r2SCAN meta-GGA gives a neutral lanthanum monovacancy (next to 3 Sb and 3 Te) in rhombohedral La₈SnSb₃Te₄ in R3̄m (supercell size: 32 atoms, reference: pure elements) a formation enthalpy of 3.11 eV.
DFT-LDA predicts that a neutral tin monovacancy (site 2 of 2) in orthorhombic Pb₃Sn₂S₄Se in Imm2 (supercell size: 30 atoms, reference: pure elements) (remark: doubtful: it includes the strain energy of another functional's geometry) has a formation enthalpy of 1.50 eV.
r2SCAN meta-GGA gives a neutral Hf vacancy (site 1 of 3) in Hf5Te8 in C2/m (26-atom cell, Hf-rich) a formation enthalpy of 0.21 eV.
DFT-LDA gives a neutral Ta-on-Pt antisite (next to 8 Pt and 4 V) in TaVPt6 in P4/mmm (32-atom cell, from the pure elements) (remark: doubtful: it includes the strain energy of another functional's geometry) a formation enthalpy of -0.20 eV.
SCAN gives a neutral nitrogen monovacancy (site 2 of 5) in trigonal InAl₅N₅As in P3m1 (supercell size: 36 atoms, reference: pure elements) (remark: doubtful: it includes the strain energy of another functional's geometry) a formation enthalpy of 6.40 eV.
SOGGA predicts that a neutral Bi vacancy in CaRuBi2O8 in P2/m (24-atom cell, from the pure elements) has a formation enthalpy of 5.63 eV.
TM predicts that a neutral platinum monovacancy in trigonal CaPtP in P3̄m1 (supercell size: 54 atoms, reference: pure elements) (remark: doubtful: it includes the strain energy of another functional's geometry) has a formation enthalpy of 1.42 eV.
SevenNet-l3i5 (machine-learned potential) gives a neutral arsenic monovacancy (site 3 of 5) in monoclinic InGa₄As₅ in Cm (supercell size: 30 atoms, reference: pure elements) a formation enthalpy of 2.70 eV.
mBEEF gives a neutral selenium monovacancy (site 2 of 5) in monoclinic MgZn₅SSe₅ in Pm (supercell size: 24 atoms, reference: pure elements) (remark: doubtful: it includes the strain energy of another functional's geometry) a formation enthalpy of 3.81 eV.
HSE06 hybrid DFT predicts that a neutral Si vacancy in YRuSi in P4/nmm (24-atom cell, from the pure elements) (remark: doubtful: it includes the strain energy of another functional's geometry) has a formation enthalpy of 4.54 eV.
DFT (PBEsol) gives the neutral hydrogen interstitial in monoclinic SrLa₂Ag₂Al₇ in C2/m (supercell size: 36 atoms, reference: pure elements) a formation enthalpy of -0.06 eV.
DFT-LDA predicts that a neutral Rb vacancy in Rb2TcCl6 in Fm-3m (36-atom cell, from the pure elements) has a formation enthalpy of 4.53 eV.
DFT-LDA predicts that a neutral phosphorus-on-aluminum antisite (site 1 of 2) in monoclinic Ga₅Al₂P₇ in Cm (supercell size: 42 atoms, reference: pure elements) (remark: doubtful: it includes the strain energy of another functional's geometry) has a formation enthalpy of 3.07 eV.
DFT (PBEsol) gives a neutral Ge vacancy in Ni4AlGe in Pmc21 (24-atom cell, from the pure elements) a formation enthalpy of 2.75 eV.
r2SCAN meta-GGA predicts that a neutral Hf vacancy in Hf2TaGe6 in C222 (36-atom cell, from the pure elements) has a formation enthalpy of 3.64 eV.
mBEEF gives the neutral oxygen interstitial in cubic Hf₂Rh₆C in Fm3̄m (supercell size: 36 atoms, reference: pure elements) (remark: doubtful: it includes the strain energy of another functional's geometry) a formation enthalpy of 0.25 eV.